Calculated properties

r²SCAN on HSE06 geometries run on hexagonal lanthanum(III) oxide, N-Si pair (N_O–Si_La), charge +3, spin 1/2, on the O site with 4 La at a mean 2.39 Å, about C1 symmetry, nucleus: Si with 3 O at 1.63 to 1.64 Å and 1 N at 1.82 Å, part of the defect, 1.82 Å from the atom with the most spin (remark: the isotropic part lacks core polarization) finished: ²⁹Si a_iso = 26.9 MHz, ²⁹Si anisotropic hyperfine parameter b (with A∥ = a + 2b) = -1.02 MHz
PBE0-D4//rev-vdW-DF2 run on solid C4ClF10Sb (SMILES FC(F)(F)[C](F)(F)[Sb]([Cl])[C](F)(F)C(F)(F)F), molecular crystal, sp. gr. P21/c, Z(primitive) = 4 (remark: the same calculation in rev-vdW-DF2 missed its lab check on differences between like compounds; melting and decomposition are ignored; the crystal's bond lengths may be wrong, to judge by measurements) finished: log10 of the vapor pressure in Pa at -50 °C = 2.5, log10 of the vapor pressure in Pa at 0 °C = 5.1, log10 of the vapor pressure in Pa at 25 °C = 6.1, log10 of the vapor pressure in Pa at 50 °C = 6.9, sublimation temperature at 1 Torr vapor pressure = 218 K
r²SCAN+rVV10 + harmonic transition-state theory on rescaled r²SCAN geometries and vibrations run on Cu (copper) (Fm-3m), Br interstitial migration, via kick-out of Cu by Br, p(Br2) = 1 bar, assuming the dilute limit and no compound formation (remark: not checked against measurements; the small cell strains the interstitial, raising its energy; the small cell strains the saddle, raising its energy; one saddle of the network is mostly a move of host atoms, with an assumed prefactor; one hop wasn't confirmed by a DFT saddle, so a barrier may be higher) finished: log10 permeability in atoms/(m·s) at 100 °C = -62.6, log10 permeability in atoms/(m·s) at 400 °C = -26.6, log10 permeability in atoms/(m·s) at 800 °C = -9.9
r²SCAN+rVV10 run on atomic N adsorbed on Ge(100)-(2×1), with one SH and one H on each dimer, and every SH on the same side of the row, coverage 0.78 per nm² (remark: at best metastable, as a reacted form is lower in r2SCAN+rVV10; a bond of the surface opens) finished: Q_Bader(adsorbate), net = -1.23 e, adsorption-induced vacuum level shift = 0.19 eV, absolute Hirshfeld spin moment of the adsorbate = 0.52 μ_B
RPBE on r²SCAN+rVV10 geometries run on short-circuited CoSi2(001)/Hf0.5Zr0.5O2(001)/CoSi2(001) capacitor with a ferroelectric Pca2_1 film and Si-terminated electrodes, 8 cation planes thick, ordered alloy, fluorite-type CoSi2 strained to fit the film, abrupt single-domain model, polarization counted from cubic fluorite, with 1/2 O removed and 1/2 F added for each outermost cation at its top interface, polarized away from the top interface (remark: the same calculation in HSE06 missed its lab check; the electrode is strained by up to 5.1%) finished: electron Schottky barrier height with polarization pointing away from the interface = 1.03 eV, electron SBH at the interface on the head side of the polarization vector = 1.35 eV, Schottky barrier for holes ΦBp (P away from the contact) = 3.11 eV, Schottky barrier for holes ΦBp (P toward the contact) = 2.79 eV
r²SCAN ΔSCF on r²SCAN+rVV10 geometries run on amorphous HfO2 with a surface OH density of 6.7 nm⁻², C atom (in C12H29N3Ta; bonded to 3 H and C; one of 7 alike) of the adsorbed product of the step O-H* + Ta(NtBu)(NEt2)3 → O-Ta(NtBu)(NEt2)2* + HNEt2, surface concentration Γ = 0.84 nm⁻² (remark: its lab check passed, but had no case like this; one small patch, and a learned potential made the glass; the product may have lower forms) finished: C 1s binding energy (referenced to the vacuum level of the adsorbate-free surface, calibrated to one measured line) = 289.02 eV
HSE06 hybrid DFT run on a Si dangling bond (backed by two O and one Si) with added O near the interface of SiO2 on Si0.75Ge0.25(110) strained to Si, 1.4 Å into the amorphous SiO2 from interface 1 (remark: one site in one model; the site was built around H, so may be tight; a lower structure may be missing; the passivant also bonds to other atoms; not checked against measurements) finished: passivation energy referenced to molecular O2 (negative = exothermic, EF at mid-gap of Si0.75Ge0.25) = -4.89 eV, passivation reaction energy (negative if exothermic) from H2O, releasing H2 (Fermi level at mid-gap of Si0.75Ge0.25) = -2.27 eV
HSE06 hybrid DFT run on MgZnO2 (Pmc21), Re replacing Zn, ordered alloy finished: ZPL (h⁺ capture at q = +2) = 2.14 eV, reorganization energy for hole capture by the q = +2 defect = 1.05 eV, average vibrational quantum for hole capture by a center of charge +2 = 74 meV, lower bound to the Huang-Rhys S factor for hole capture at a centre in charge state +2 = 14.1, ΔEb (classical, nonradiative hole capture, q = +2) = 0.29 eV, vertical emission energy for radiative hole capture by the +2 state = 1.09 eV
r²SCAN+rVV10//rev-vdW-DF2 run on SiH2I adsorbed on Si-terminated PtSi(011) (axes b < a < c) precovered with 4.4 PF3 per nm², 1.58 nm² surface supercell (remark: the same calculation in rev-vdW-DF2 missed its lab check on clean surfaces; the surface itself rearranges; the layer rearranges into a higher form than its reference, and a lower one may exist; an adsorbed state may be short-lived; the layer has a lower arrangement that the search missed; the search may have missed a lower arrangement of the layer) finished: formation energy referenced to gas-phase SiH4, HI and H2 = -1.57 eV, ΔE_ads relative to the clean surface (positive = weaker adsorption) = 0.41 eV
CCSD(T)//ωB97X-D3(BJ) run on cleavage of the TeCl–NiPr2 bond in gas-phase TeCl(NiPr2) (remark: not checked against measurements) finished: energy required to break the bond at T = 0 K = 2.05 eV
DD-r²SCAN run on rutile germanium oxide, Rh replacing Ge, charge-state-specific ground-state geometry (remark: not checked against measurements) finished: charge-state transition level (+/0) referenced to the VBM = 1.14 eV, shift per unit pressure of the (+1/0) defect level measured from the valence band edge, ET − EV = 0 meV/GPa, d(EC − ET)/dp, +1/0 level = 52 meV/GPa
r²SCAN+rVV10 run on CuCl(110), reaction Cu* + Cl* + H(Me2amd)(g) → Cu(Me2amd)* + HCl(g) (Me2amd = N,N'-dimethylacetamidinate) at a top Cu atom (originally bonded to 3 Cl), 1.60 nm² cell (remark: not checked against measurements; the whole slab distorted, so it may not be the real surface) finished: reaction energy of the ligand's uptake = -0.11 eV
r2SCAN meta-GGA run on Sc-substituted wurtzite ZnO (cation-site fraction 8.33%) with compensating cation vacancies (cation-site fraction 4.17%), zero stress, single Zn42Sc4O48 SQS, homogeneous polarization switching via the nonpolar h-BN-like phase (remark: the same calculation in r2SCAN+rVV10 missed its lab check; real films switch at far lower fields) finished: intrinsic Ec from the steepest slope of the path (forward) = 11.1 MV/cm, ideal coercive field from the steepest point of the switching energy profile, backward = 11.1 MV/cm
rev-vdW-DF2 run on the reaction HCOOH* → HCOO* + H* on Rh(111) precovered with 1.9 (MeCp) per nm², 1.57 nm² cell (remark: not checked against measurements) finished: ΔE_rxn (species adsorbed separately) = -0.81 eV
r²SCAN+rVV10 run on amorphous InGaZnO4 surface with 6.9 OH groups per nm², band of the bend of OH bonded to Ga (one mode per cell) at the reacting site after the step O-SiH2(NEt2)* + H2O → O-SiH2(OH)* + HNEt2 (earlier: SiH2(NEt2)2 binds at O-H and loses NEt2 as HNEt2), 1.2 nm² supercell (remark: one small patch, and a learned potential made the glass; the product may have lower forms) finished: band composition (share of the assigned motion) = 80 %
HSE06 on r²SCAN geometries run on amorphous oxide of Ga and Zn in the atomic ratio 1:1, O atom (bonded to 1 Ga and 3 Zn; 3.03 Å from the defect) at interstitial H (charge -1; as a hydroxyl; nearest metals Ga at 2.5 Å, Zn at 2.6 Å, Zn at 2.7 Å, Ga at 2.7 Å and Ga at 3.6 Å) (remark: such values missed their lab check; a learned potential made the glass; metals trap two of the electrons; includes a lasting rearrangement of the glass) finished: ¹⁷O quadrupolar coupling constant C_Q = 2.54 MHz
ωB97X-D3(BJ) run on gaseous Zr(OMe)3(OSiMe3), name: trimethoxo(trimethylsiloxo)zirconium finished: Hirshfeld charge q(Zr) = 0.89 e, Hirshfeld charge on each methoxy ligand = -0.21 e, Hirshfeld partial charge on OSiMe3 = -0.25 e
DD-r²SCAN run on β-gallia, Hf-Mg pair (Hf_Ga–Mg_Ga), charge-state-specific ground-state geometry (remark: not checked against measurements) finished: lowest eigenvalue of the elastic dipole tensor in charge state 0 (positive for lattice expansion) = 12.1 eV, middle principal value of the elastic dipole tensor Pij at q = 0 (positive = expands the crystal) = 13.6 eV, highest principal component of the elastic dipole tensor, P_max (charge state 0, positive for expansion of the host) = 14.0 eV
r²SCAN ΔSCF run on amorphous oxide of In and Ga in the atomic ratio 1:5, Ga atom (neighbours O at 1.91, 1.96, 1.98 and 2.05 Å; H at 1.58 Å; nearest metal Ga at 2.91 Å; 1.58 Å from the defect) at an O vacancy with one H 2.2 Å away (charge -1; as H on metal; the missing O was bonded to 3 Ga; the metals nearest to the vacant site are Ga at 1.5 Å, Ga at 1.6 Å, Ga at 2.2 Å, In at 3.2 Å and Ga at 3.4 Å) (remark: not checked against measurements; a learned potential made the glass; metals trap two of the electrons, and in HSE06 such forms are almost never as stable as charge +1; without the cell's charged background, about 0.2 eV higher per unit of positive charge) finished: ΔEB(Ga 2p) with respect to the pristine-film Ga average = -0.27 eV
G0W0@ωB97X-D3(BJ)//ωB97X-D3(BJ) run on gaseous IrOCl4, name: tetrachlorooxoiridium (remark: not checked against measurements) finished: IE of occupied level 19, numbered from the top with degenerate levels merged = 24.8 eV, IE of occupied level 20, numbered from the top with degenerate levels merged = 26.4 eV, IE of occupied level 21, numbered from the top with degenerate levels merged = 30.8 eV, IE of occupied level 22, numbered from the top with degenerate levels merged = 31.9 eV
r²SCAN+rVV10//rev-vdW-DF2 run on elementary step SiH3Cl* → SiH2Cl* + H* on CoSi2(111) (Si termination) with N,N'-diisopropylacetamidinate pre-adsorbed at 1.3 per nm², 1.49 nm² cell, iPr-amd: N,N'-diisopropylacetamidinate (remark: the same calculation in rev-vdW-DF2 missed its lab check on clean surfaces' barriers; the clean surface's cell may differ in width; DFT didn't follow the whole path; the clean surface's value is doubtful; it binds differently on the clean surface) finished: TS energy shift, covered minus clean surface, gas-referenced = 0.04 eV
r2SCAN meta-GGA run on amorphous mixed oxide of indium, gallium and zinc in the atomic proportions 2:3:1, Ga atom (bonded to 5 O; to 6 O without the defect; 2.52 Å from the defect) at an O vacancy holding two H (charge 0; as two H on metals; the missing O was bonded to 1 In and 2 Ga; nearest metals Ga at 2.0 Å, In at 2.1 Å, Ga at 2.5 Å, In at 3.0 Å and Ga at 3.4 Å) (remark: such values missed their lab check; a learned potential made the glass) finished: ⁷¹Ga quadrupolar coupling constant C_Q = 19.4 MHz, electric field gradient asymmetry parameter = 0.85
HSE06 ΔSCF on r²SCAN+rVV10 geometries run on hydroxylated wz-ZnO(0001) (5.6 μ-OH nm⁻²), surface Zn atom (bonded to 4 O; 1.2 Å below the adsorbate-free surface's top heavy atom) beside intact adsorbed trisilylamine, surface concentration Γ = 0.92 nm⁻² (remark: its lab check passed, but had no case like this; the slab has an unscreened polarization field; the slab's own field lowers the top's lines by roughly 0.2 eV against the substrate's; its calibration, in a metal, may not carry over; at best metastable, as a reacted form is lower; a bond of the surface opens) finished: Zn 2p3/2 binding energy (referenced to the vacuum level of the adsorbate-free surface, calibrated to one measured line) = 1024.66 eV
ωB97M-V/SMD//B3LYP-D4 run on the aqueous cleavage of the Si-N bond of Si(NH2)F2-NHSiH3 (a cluster model of silicon nitride) by H3PO4 with H3O⁺, 3 further explicit waters, etchant at 1 mol/L, its parts already together, associative path (remark: this method missed its lab check; the vibrations don't confirm a saddle) finished: ΔE‡_el (separated reactants → TS1, Si-O bond formation) = -48.7 kJ/mol
HSE06 hybrid DFT run on H-decorated S_Si near the (001) Si–Si3N4 interface, Si side of interface 1, d = 3.3 Å (remark: one site in one model) finished: spin-only total magnetic moment of the supercell, charge state 0 = 1 μ_B, peak single-atom spin from Hirshfeld population analysis, on Si, in the 0 charge state = 0.49 μ_B
LAK on r²SCAN geometries run on amorphous mixed oxide of indium, gallium and zinc in the atomic proportions 1:3:6, O atom (bonded to 2 Ga and 2 Zn; 3.23 Å from the defect) at an O vacancy holding one H (charge +1; as H on metal; the missing O was bonded to 4 Zn; nearest metals Zn at 1.8 Å, Zn at 2.1 Å, Zn at 2.7 Å, Zn at 2.8 Å and Ga at 3.5 Å) (remark: such values missed their lab check; a learned potential made the glass) finished: ¹⁷O quadrupolar coupling constant C_Q = 3.18 MHz
binary-encounter-Bethe (BEB) theory on G0W0 levels//ωB97X-D3(BJ) run on gaseous CrBr, name: chromium monobromide (remark: not checked against measurements) finished: σ_ion (total, electron impact, 70 eV) = 9.39 Å², σ_ion (total, electron impact, 100 eV) = 9.03 Å², σ_ion (total, electron impact, 200 eV) = 7.23 Å², σ_ion (total, electron impact, 500 eV) = 4.34 Å², σ_ion (total, electron impact, 1000 eV) = 2.66 Å²
r2SCAN meta-GGA run on amorphous oxide of Ga and Zn in the atomic ratio 1:2, Ga atom (bonded to 6 O; 3.75 Å from the defect) at an O vacancy holding two H (charge +2; as one H on metal and a hydroxyl; the missing O was bonded to 2 Ga and 1 Zn; nearest metals Ga at 1.9 Å, Ga at 1.9 Å, Ga at 2.9 Å, Zn at 3.0 Å and Zn at 3.3 Å) (remark: such values missed their lab check; a learned potential made the glass) finished: ⁷¹Ga quadrupolar coupling constant C_Q = -27.1 MHz, electric field gradient asymmetry parameter = 0.52
PBEsol ΔSCF on HSE06 geometries run on non-crystalline ZrO2 layer over a non-crystalline Al2O3 underlayer, Zr atom (bonded to 6 O at 2.10 to 2.22 Å; 2.2 Å from the defect's centre; 2.6 Å into the amorphous ZrO2 from the interface) at an O vacancy (charge 0; 1.9 Å into the amorphous ZrO2 from the interface) in a stack (remark: atoms' shifts narrowly missed their lab check; one small model of the interface) finished: zirconium 3d binding energy minus its average over the interior of the amorphous ZrO2 lacking the defect = -0.76 eV, initial-state part of ΔEB(Zr 3d) w.r.t. the mean EB of interior sites in amorphous ZrO2 with the defect absent = -0.27 eV, final-state term in ΔEB(Zr 3d), taking the interior mean of the defect-free amorphous ZrO2 as zero = -0.49 eV
HSE06 hybrid DFT run on oxygen vacancy with 2 incorporated fluorine atoms near the interface of amorphous HfO2 on amorphous InGa3Zn2O8, d_int = 2.5 Å (in a-InGa3Zn2O8, from interface #1) (remark: one site in one model; includes a wider rearrangement of the stack; a lower structure may be missing; not checked against measurements) finished: F binding energy, positive when bound, referenced to 2 separate F_i 5.4 Å into a-InGa3Zn2O8, EF at the VBM of a-InGa3Zn2O8 = 2.10 eV, binding energy (positive if bound) relative to 2 separate atoms of interstitial F 5.4 Å into the amorphous InGa3Zn2O8, Fermi level at mid-gap of amorphous InGa3Zn2O8 = 2.10 eV
r2SCAN meta-GGA run on In_Zr in a-Zr41Si11N48, mean of the per-site values (remark: not checked against measurements; a learned potential made the glass; some hops differ from the host atom's; sites were chosen for an easy hop of the host's atom) finished: energy gained on bringing a Zr vacancy from far away to a neighbouring site = -0.21 eV
PBEsol on rescaled r²SCAN geometries run on one additional N atom incorporated in an amorphous Ir45Ta55 matrix, mean across simulation boxes, uncorrected for zero-point motion (remark: not checked against measurements; for H in metallic glasses such barriers are mostly above the measured ones; a learned potential made the glass) finished: activation energy for permeation per atom relative to N2 gas = 0.10 eV, diffusivity activation energy (Ea) = 2.90 eV